At the DFT-r2SCAN level, Hf2BiBa3O9 (P-3m1) shows a size of the Hf NMR quadrupolar coupling CQ of 82.2 MHz and a highest Hf NQR frequency of 17.6 MHz. At the r2SCAN+rVV10 level, UCr2Li3Te6 (C2/m) shows an unscreened plasma frequency of 0.60 eV, a r.m.s. Fermi speed of 2.08 ×10⁵ m/s, a product of electrical resistivity ρ and carrier mean free path λ of 298 ×10⁻¹⁶ Ω m², a min. plasma freq. of 0.54 eV, a plasma frequency along the direction where it is highest of 0.65 eV and a ρ0λ along the best axis of 260 ×10⁻¹⁶ Ω m².